Simulation summary

Calculations on Sn3PtTe8 (P-3m1) with PBEsol yield a density of states within about 0.4 eV of the Fermi energy of 0.499 states/eV per atom and a mixing energy relative to PtTe2 and SnTe2 in the P-3m1 structure of 0.438 meV per atom.
With r2SCAN, we obtain for Ga2PAs (Pmc21) a bulk modulus B0 of 80 GPa.
With r2SCAN, we obtain for Nb2C (Pnnm) a density of states within about 0.4 eV of the Fermi energy of 0.425 states/eV per atom.
With r2SCAN, we obtain for the (100) surface of SrCo2GeN (Cmcm) (7.8 Å film) a density of states within about 0.2 eV of the Fermi energy of 0.723 states/eV per atom.